Computed values

[r2SCAN+rVV10] monoclinic C11H15FN2O5 [C2]: average Bader volume per C atom = 7.3 Å^3, average Bader volume per H atom = 5.9 Å^3, average Bader volume per O atom = 15.7 Å^3, average Bader volume per N atom = 12.6 Å^3, average Bader volume per F atom = 16.5 Å^3
[DFT-r2SCAN] KMn5Se8 [C2/m]: average Bader volume per K atom = 22.7 Å^3, average Bader volume per Mn atom = 11.2 Å^3, average Bader volume per Se atom = 29.3 Å^3
[DFT-r2SCAN] Sr2Au3SnGe4 [P-4m2]: average Bader volume per Sr atom = 19.4 Å^3, average Bader volume per Au atom = 26.4 Å^3, average Bader volume per Sn atom = 24.5 Å^3, average Bader volume per Ge atom = 20.6 Å^3
[r2SCAN+rVV10] monoclinic C16H15N [P2_1]: average Bader volume per C atom = 10.9 Å^3, average Bader volume per H atom = 6.7 Å^3, average Bader volume per N atom = 13.4 Å^3
[DFT-r2SCAN] tetragonal SnGaZn2Rh4 [P4/mmm]: average Bader volume per Rh atom = 16.6 Å^3, average Bader volume per Zn atom = 10.6 Å^3, average Bader volume per Ga atom = 11.3 Å^3, average Bader volume per Sn atom = 14.3 Å^3
[r2SCAN+rVV10] hexagonal ZnKAs [P-6m2]: average Bader volume per K atom = 21.9 Å^3, average Bader volume per Zn atom = 20.2 Å^3, average Bader volume per As atom = 35.4 Å^3
[DFT-r2SCAN] tetragonal GaIn2Rh2 [P4/mbm]: average Bader volume per Rh atom = 18.6 Å^3, average Bader volume per In atom = 17.6 Å^3, average Bader volume per Ga atom = 14.7 Å^3
[DFT-r2SCAN] monoclinic Cu2Ni4La3 [C2/m]: average Bader volume per La atom = 22.0 Å^3, average Bader volume per Ni atom = 18.5 Å^3, average Bader volume per Cu atom = 18.1 Å^3